Au2Cu3NiIn2 (space group Amm2) was studied in r2SCAN, where its E_f equals -0.04 eV/atom.
Within PET-OMat-S (machine-learned potential), Nb2Sn3S2Se8 (space group P3m1, #156) (remark: doubtful: it includes the strain energy of another functional's geometry) is found to have an E_f of -0.49 eV/atom.
Within MACE-MPA-0 (machine-learned potential), PbSb2O6-type SrSb2O6 (space group P-31m, #162) is found to have an E_f of -2.11 eV/atom.
YPd2Zn (space group Pmma, #51) was studied in rMS-RPBEl, where its E_f equals -0.69 eV/atom.
Within r2SCAN, Ti3NbAl2N2 (space group P3m1, #156) is found to have an E_f of -1.20 eV/atom.
Within PBEsol, BaSrInSbO6 (space group F-43m) is found to have an E_f of -2.21 eV/atom.
AgAu4InSn2 (space group Pmm2) was studied in SG4, where its E_f equals -0.07 eV/atom.
Sc6ZnTe2 (space group P-62m, #189) was studied in PET-OMat-S (machine-learned potential), where its E_f equals -0.63 eV/atom.
Within r2SCAN, Cs2SI2Br4 (space group I4/mmm) is found to have an E_f of -1.02 eV/atom.
Within SG4, Sb2Ga3As5 (space group Imm2) is found to have an E_f of -0.05 eV/atom.
SrV2O5 (space group Pmmn) was studied in LDA (remark: doubtful: it includes the strain energy of another functional's geometry), where its E_f equals -3.03 eV/atom.
CaSc2CSn (space group P4/mmm, #123) was studied in PET-OMAD-S (machine-learned potential), where its E_f equals -0.65 eV/atom.
ErCuO3 (space group R-3c, #167) was studied in OFR2 (remark: not the ground state; doubtful: it includes the strain energy of another functional's geometry), where its E_f equals -2.05 eV/atom.
TeO2Br2 (space group P4/mmm, #123) was studied in RPA@r²SCAN, where its E_f equals -0.46 eV/atom.
Within PBEsol+D3(BJ), C8H8OS2 (space group P-1) (remark: doubtful: it includes the strain energy of another functional's geometry) is found to have an E_f of -0.13 eV/atom.
Within LDA, Ba2WGaO6 (space group Fm-3m, #225) is found to have an E_f of -2.76 eV/atom.
ordered Cd0.75Zn0.25S0.75Te0.25 (space group P3m1, #156) was studied in SG4, where its E_f equals -0.47 eV/atom.
Within PET-OMAD-S (machine-learned potential), ordered In0.375Ga0.5Al0.125Sb (space group Pm, #6) is found to have an E_f of -0.09 eV/atom.
WNi3 (space group Pmmn, #59) was studied in PBEsol, where its E_f equals -0.14 eV/atom.
LaInZnTe3 (space group Cmcm, #63) was studied in HSE06, where its E_f equals -0.99 eV/atom.
Within WC, Pt5S (space group C2/m, #12) is found to have an E_f of 0.06 eV/atom.
Within AM05, ordered Sn0.5Ge1.5Pb3 (space group R3m, #160) (remark: doubtful: it includes the strain energy of another functional's geometry) is found to have an E_f of 0.30 eV/atom.
Within PET-OMat-S (machine-learned potential), Lu2TeS (space group R-3m) is found to have an E_f of -1.51 eV/atom.
CoRh4 (space group I4/m, #87) was studied in PBEsol, where its E_f equals 0.04 eV/atom.
Within BEEF-vdW, PdCuBiSeS (space group Cmc2_1, #36) is found to have an E_f of -0.25 eV/atom.
CsBe4As3 (space group P4/mmm, #123) was studied in RPA@r²SCAN, where its E_f equals -0.38 eV/atom.
VO (space group F-43m, #216) was studied in revTPSS (remark: not the ground state), where its E_f equals -1.59 eV/atom. In the lab, VO (Fm-3m) shows a formation enthalpy of -100 kcal/mol (298 K).
BaCo3O4 (space group Cmmm) was studied in r2SCAN (remark: doubtful: it includes the strain energy of another functional's geometry), where its E_f equals -1.42 eV/atom.
Within AM05, SrPdGa (space group P-62m, #189) is found to have an E_f of -0.56 eV/atom.
Co2PtSiGe (space group Amm2, #38) was studied in AM05 (remark: doubtful: it includes the strain energy of another functional's geometry), where its E_f equals -0.23 eV/atom.
Within r2SCAN, MnGaAl (space group P42/mmc) is found to have an E_f of -0.17 eV/atom.
Within r2SCAN, TaCo5 (space group Cmmm, #65) (FM) (remark: doubtful: it includes the strain energy of another functional's geometry) is found to have an E_f of -0.01 eV/atom.